At the HSE06 level, H_i near Al₂O₃/In-terminated InP(001) (0.3 Å into the InP from interface 2, the lower cation-terminated (001) face of InP against Al2O3, bonded to 1 O at charge +1, bonded to 1 O at charge -1) (remark: one site in one model; one charge is only metastable; includes a wider rearrangement of the stack; the H stays a proton, with its electrons on the stack's own atoms; this method missed its lab check; includes rebonding) shows an ε_vert(0→+1) − E_VBM(InP) of 1.11 eV, an ionic relaxation energy in charge state +1 after a vertical transition from charge state 0 of 0.50 eV and a ΔQ (+1/0) of 5.5 amu^½ Å.